Calculated properties

Formula & Symmetry & Theory & Result \\
\hline
orthorhombic HfTa$_2$TiSi$_2$ & Pmc2$_1$, No. 26 & DFT (r2SCAN) & density 10.87 g/cm³; mean distance to the nearest neighbour 2.609 Å; lattice constant a 5.080 Å; lattice constant b 6.220 Å; lattice constant c 6.228 Å; mean distance from Ti to its 15 nearest neighbours 3.032 Å \\
tetragonal Ca$_2$AgInSe$_4$ & I-42m, No. 121 & hybrid DFT (HSE06) & density 4.023 g/cm³; mean distance to the nearest neighbour 2.676 Å; lattice constant a 6.424 Å; lattice constant c 12.38 Å; mean distance from Ca to its 4 nearest neighbours 2.829 Å \\